BaCu2SiSeS3 (P1)
functional: r2SCAN meta-GGA
band centre from the valence band top (filled shells, Se 4p): -3.00 eV
electrons per atom (filled shells, S 3p): 4.9
band centre from the valence band top (filled shells, S 3p): -3.70 eV

YScS2 (R3m)
functional: r2SCAN meta-GGA
electrons per atom (filled shells, Y 4d): 2.2
electrons per atom (filled shells, Sc 3d): 1.9
electrons per atom (filled shells, S 3p): 4.7
band centre from the Fermi level (filled shells, S 3p): -5.32 eV